First-principles data

## interstitial N2 in low-density a-InGaZnO4 (5.24 g/cm³), mean over sites beside voids, Fermi level at the conduction band minimum, against N2 gas
DFT-HSE06 results
remark: a learned potential made the glass; not checked against measurements; without dispersion
E_f (q = 0): 0.13 eV